Calculated properties

We ran r2SCAN+rVV10 on Bi2Au2Ba (P4/nmm) and found that its unscreened plasma energy of the conduction electrons is 4.19 eV, its smallest eigenvalue of the unscreened plasma frequency tensor is 2.39 eV, its lowest volume plasmon energy Ep is 10.57 eV, its plasmonic figure of merit −ε′/ε″ at 633 nm is 0.02, its αs (opaque sample) is 45 % and its luminous transmittance of a 10 nm thick film is 28 %.

We ran r²SCAN on Ga5Pt2Sc4 (P2/m) and found that its unscreened plasma energy of the conduction electrons is 4.00 eV, its smallest eigenvalue of the unscreened plasma frequency tensor is 2.82 eV, its lowest volume plasmon energy Ep is 13.50 eV, its plasmonic figure of merit −ε′/ε″ at 633 nm is 0.42, its αs (opaque sample) is 37 % and its luminous transmittance of a 10 nm thick film is 29 %.

When Zn5AgPd6 (Immm) is calculated with r²SCAN, the unscreened plasma energy of the conduction electrons is 6.53 eV, the smallest eigenvalue of the unscreened plasma frequency tensor is 5.57 eV, the plasmonic figure of merit −ε′/ε″ at 633 nm is 0.49, the αs (opaque sample) is 33 %, the luminous transmittance of a 10 nm thick film is 34 % and the hyperbolic bandwidth is 0.00 eV.

When La3Mg3Al8 (Immm) is calculated with r²SCAN, the unscreened plasma energy of the conduction electrons is 2.89 eV, the smallest eigenvalue of the unscreened plasma frequency tensor is 2.23 eV, the lowest volume plasmon energy Ep is 12.81 eV, the plasmonic figure of merit −ε′/ε″ at 633 nm is 0.05, the αs (opaque sample) is 38 % and the luminous transmittance of a 10 nm thick film is 16 %.

When Sn3GaPt2Sr2 (Cm) is calculated with r²SCAN, the unscreened plasma energy of the conduction electrons is 4.17 eV, the smallest eigenvalue of the unscreened plasma frequency tensor is 3.75 eV, the lowest volume plasmon energy Ep is 12.63 eV, the αs (opaque sample) is 45 %, the luminous transmittance of a 10 nm thick film is 32 % and the hyperbolic bandwidth is 0.00 eV.

We ran r²SCAN on La5Ru3Ge2 (I213) and found that its unscreened plasma energy of the conduction electrons is 1.70 eV, its lowest volume plasmon energy Ep is 11.51 eV, its αs (opaque sample) is 45 %, its luminous transmittance of a 10 nm thick film is 19 % and its average imaginary part of the interband relative permittivity (800–2500 nm) is 33.

We ran r²SCAN on Ta2BaAs2 (I4/mmm) and found that its unscreened plasma energy of the conduction electrons is 3.87 eV, its smallest eigenvalue of the unscreened plasma frequency tensor is 2.29 eV, its lowest volume plasmon energy Ep is 14.20 eV, its αs (opaque sample) is 57 %, its luminous transmittance of a 10 nm thick film is 40 % and its hyperbolic bandwidth is 0.21 eV.

When Pd2Hf2Ge (P4/mbm) is calculated with r²SCAN, the unscreened plasma energy of the conduction electrons is 4.11 eV, the smallest eigenvalue of the unscreened plasma frequency tensor is 2.68 eV, the lowest volume plasmon energy Ep is 9.48 eV, the αs (opaque sample) is 40 %, the luminous transmittance of a 10 nm thick film is 20 % and the hyperbolic bandwidth is 0.00 eV.

When Y8SiAs4S3 (R-3m) is calculated with r²SCAN, the unscreened plasma energy of the conduction electrons is 3.70 eV, the lowest volume plasmon energy Ep is 16.55 eV, the αs (opaque sample) is 64 %, the luminous transmittance of a 10 nm thick film is 54 %, the hyperbolic bandwidth is 0.00 eV and the average imaginary part of the interband relative permittivity (800–2500 nm) is 3.9.

When Zn8Pt4Y (I4/mmm) is calculated with r²SCAN, the unscreened plasma energy of the conduction electrons is 5.38 eV, the smallest eigenvalue of the unscreened plasma frequency tensor is 4.38 eV, the lowest volume plasmon energy Ep is 13.67 eV, the plasmonic figure of merit −ε′/ε″ at 633 nm is 1.1, the αs (opaque sample) is 31 % and the luminous transmittance of a 10 nm thick film is 44 %.

We ran r²SCAN on Ru4Al13 (C2/m) and found that its unscreened plasma energy of the conduction electrons is 3.28 eV, its smallest eigenvalue of the unscreened plasma frequency tensor is 1.96 eV, its lowest volume plasmon energy Ep is 18.88 eV, its αs (opaque sample) is 56 %, its luminous transmittance of a 10 nm thick film is 32 % and its hyperbolic bandwidth is 0.12 eV.

When In6LaSr5 (Cmmm) is calculated with r²SCAN, the unscreened plasma energy of the conduction electrons is 4.21 eV, the smallest eigenvalue of the unscreened plasma frequency tensor is 4.05 eV, the lowest volume plasmon energy Ep is 10.11 eV, the plasmonic figure of merit −ε′/ε″ at 633 nm is 0.45, the αs (opaque sample) is 36 % and the luminous transmittance of a 10 nm thick film is 29 %.